DFT results

| Crystal | Symmetry | System | Functional | Remark | Result |
|---|---|---|---|---|---|
| Zn₅S₂SeTe₂ | R3m | +1.5% uniaxial deformation along [1-100] | DFT (PBEsol) | without LO-TO splitting | highest zone-center phonon frequency 323 cm⁻¹ |
| CoIn₂ | P4/mmm | - | SevenNet-0 (machine-learned potential) | without LO-TO splitting | highest zone-center phonon frequency 206 cm⁻¹ |
| LaCu2AsP | I4mm | - | MS1 | - | volume 17.6 Å³ per atom |
| Ag₂CdPbS₂Se₂ | Fmm2 | - | r2SCAN+SOC | - | formation energy -0.32 eV per atom |